Calculations on orthorhombic MgZr2O5 (Cmcm, #63) with r²SCAN, quasi-harmonic to first order yield a mean linear thermal expansion at 300 K by r2SCAN of 5.9 10⁻⁶/K, a mean linear thermal expansion from 300 to 1000 K by r2SCAN of 7.3 10⁻⁶/K, a mean Grüneisen parameter at 300 K by r2SCAN of 1.14, a thermal pressure coefficient at 300 K by r2SCAN of 2.66 MPa/K, a thermal expansion along a at 300 K by r2SCAN of 4.4 10⁻⁶/K and a thermal expansion along b at 300 K by r2SCAN of 4.9 10⁻⁶/K.